Simulation summary

r²SCAN predicts that CoFe7 (I4/mmm, no. 139) has a net magnetic moment of 2.5 μB/atom.

rVV10 predicts that C5H4F2OS2 (C2/c) has a volume of 13 Å³/atom.

HSE gives In2Al6As7Bi (P3m1, no. 156) (remark: doubtful: it includes the strain energy of another functional's geometry) a formation energy of -0.4 eV/atom.

rVV10 gives C2H4N2S2 (P21/c, no. 14) a mean electron effective mass of 1.18 m_e.

MS2 gives Pd3Se4 (Fd-3m) a density of states within about 0.4 eV of the Fermi level of 0.484 states/eV per atom.

HSE06+D3 gives Be2F3I (Cm, no. 8) (uniaxially strained by +0.5% along [010]) a calculated smallest direct gap of 6.091 eV, an energy relative to the unstrained cell of 0.114 meV/atom and a uniaxial stress, positive in tension of 0.524 GPa.

sX-LDA gives C15H26O3S (P1) (at 1.5 GPa) a calculated band gap of 5.5 eV.

r²SCAN gives TaNbO5 (Pmc21) a calculated band gap of 3.2 eV.